Computed values

r2SCAN gives W2B (ditungsten boride) [#140] a DOS within ~0.2 eV of EF of 0.530 states/eV per atom.

r2SCAN gives a (100) film of Ta3B2 (about 9 Å thick) a DOS within ~0.2 eV of EF of 0.478 states/eV per atom.

PBE predicts that the (001) rock-salt zirconium carbide surface (film thickness 7.1 Å) has a DOS within ~0.2 eV of EF of 0.183 states/eV per atom.

PBE+D3 predicts that a (001) film of CdO (about 12 Å thick) (remark: doubtful) has a DOS within ~0.2 eV of EF of 0.053 states/eV per atom.

PBE predicts that the (101) L10 CuNi surface [#123] (film thickness 8.0 Å) (remark: doubtful) has a DOS within ~0.2 eV of EF of 1.264 states/eV per atom.

WC predicts that the (11-20) CSi3 surface [#160] (film thickness 8.2 Å) has a DOS within ~0.2 eV of EF of 0.293 states/eV per atom.

PBE gives the (001) E-phase NiSiTi surface (film thickness 3.5 Å) a DOS within ~0.2 eV of EF of 1.172 states/eV per atom.

LDA gives a slab model of the (100) surface of IrPtSi2 (ca. 7 Å thick, in the ordered crystal's own setting, outermost Ir sites occupied by Ni) a DOS within ~0.2 eV of EF of 0.385 states/eV per atom.

PBE+D3(BJ) predicts that a freestanding sheet of S2Se2SnZr [#8] (1 layer thick) has a DOS within ~0.2 eV of EF of 0.145 states/eV per atom.

LDA gives a slab model of the (10-11) surface of Ti2O (dititanium oxide) (film thickness ~11 Å) a DOS within ~0.2 eV of EF of 0.602 states/eV per atom.

WC gives the (010) surface of Nb2WMo [Cmmm] (4.5 Å film) a DOS within ~0.2 eV of EF of 1.076 states/eV per atom.

r2SCAN gives the (001) LaMnSi2 surface [#63] (film thickness 8.1 Å) a DOS within ~0.2 eV of EF of 0.516 states/eV per atom, a spin polarization near the Fermi level of -20.38 % and a largest local spin magnetic moment μ_spin of 3.469 μ_B.

PBE gives the (110) surface of TaNbRu2 [P4/mmm] (6.5 Å film) a DOS within ~0.2 eV of EF of 0.847 states/eV per atom.

PW91 gives a slab model of the (001) surface of Mo2W (thickness ≈ 13 Å, indexed as {110} in the underlying cubic cell, Ru substituted for the outermost Mo) a DOS within ~0.2 eV of EF of 1.153 states/eV per atom.

vdW-DF-cx gives a slab model of the (111) surface of Pt3Ti (~9 Å thick, outermost Pt replaced by Pd) a DOS within ~0.2 eV of EF of 0.648 states/eV per atom.

LDA predicts that As2CaFeMn [#119] has a DOS within ~0.2 eV of EF of 0.742 states/eV per atom, a spin polarization near the Fermi level of -44.97 % and a largest local spin magnetic moment μ_spin of 2.074 μ_B.

PBE predicts that the (10-10) MoN2Ta surface [#164] (film thickness 7.5 Å) has a DOS within ~0.2 eV of EF of 0.433 states/eV per atom.

PBE predicts that CoNi2Si6 [I4/mmm] has a DOS within ~0.2 eV of EF of 0.168 states/eV per atom.

PBE predicts that the (101) Pb2Rh surface [#140] (film thickness 6.7 Å) has a DOS within ~0.2 eV of EF of 0.607 states/eV per atom.

PBE gives N2TiZr [#59] a DOS within ~0.2 eV of EF of 0.337 states/eV per atom.

PBEsol gives the (11-20) surface of ZrTiVN3 [P3m1] (4.6 Å film) a DOS within ~0.2 eV of EF of 0.706 states/eV per atom.

PBE+D3(BJ) gives a sheet of C2As2Te [P-3m1] (2 layers) a DOS within ~0.2 eV of EF of 0.219 states/eV per atom.

PBEsol predicts that the (110) HfN2Ti surface [#123] (film thickness 6.6 Å) has a DOS within ~0.2 eV of EF of 0.422 states/eV per atom.

PBE gives the (110) As2CuSn surface [#122] (film thickness 8.2 Å) a DOS within ~0.2 eV of EF of 0.451 states/eV per atom.

LDA gives a slab model of the (100) surface of NiSi (nickel monosilicide) (~8 Å thick, outermost Si replaced by Al) a DOS within ~0.2 eV of EF of 0.483 states/eV per atom.

PW91 predicts that the (0001) Au2Cu surface [#164] (film thickness 19.8 Å) (remark: doubtful: the k-mesh, or the interpolation on it, may be too coarse) has a DOS within ~0.2 eV of EF of 0.280 states/eV per atom.

PBEsol gives Al2CoNi [#123] a DOS within ~0.2 eV of EF of 0.549 states/eV per atom and an average electron speed at the Fermi level of 3.922 10⁵ m/s.

PBE gives the (010) MoTi surface [#65] (film thickness 9.3 Å) a DOS within ~0.2 eV of EF of 1.204 states/eV per atom.

BLYP gives MoN (molybdenum mononitride) [#194] a DOS within ~0.2 eV of EF of 0.383 states/eV per atom.

r2SCAN gives the (111) surface of Pd [Fm-3m] (6.8 Å film) a DOS within ~0.2 eV of EF of 2.242 states/eV per atom.

rev-vdW-DF2 predicts that the (100) IrPt surface [#12] (film thickness 9.0 Å) has a DOS within ~0.2 eV of EF of 1.470 states/eV per atom.

PBE+D3 gives a slab model of the (10-10) surface of AgAuSn2 (film thickness ~7 Å) a DOS within ~0.2 eV of EF of 0.554 states/eV per atom.